trigonal ZnMgO2 (P3m1)
functional: PBEsol
formation energy: -2.07 eV/atom

V2MoSe (P4/nmm)
functional: r2SCAN
formation energy: -0.37 eV/atom

rhombohedral AlSiSe (R-3m)
functional: r2SCAN+D4
formation energy: -0.56 eV/atom

hexagonal PdBaO3 (P63/mmc)
functional: r2SCAN+rVV10
formation energy: -1.65 eV/atom

cubic SnBaO3
functional: r2SCAN
formation energy: -2.46 eV/atom

tetragonal GaCu32Li16Ge3Si12 (I4mm)
functional: r2SCAN
formation energy: -0.18 eV/atom

trigonal InRu3Sc2 (P-3m1)
functional: r2SCAN
formation energy: -0.42 eV/atom

triclinic Ti5O13S (P-1)
functional: HSE06
formation energy: -2.75 eV/atom

tetragonal CdNi (P4/mmm)
functional: r2SCAN
formation energy: 0.08 eV/atom

BiAs3O6 (P4332)
functional: HSE06
formation energy: -1.20 eV/atom

rhombohedral Ti3ZrN3 (R3m)
functional: r2SCAN
formation energy: -1.69 eV/atom

ScAl18N17 (P3m1)
functional: r2SCAN
formation energy: -1.52 eV/atom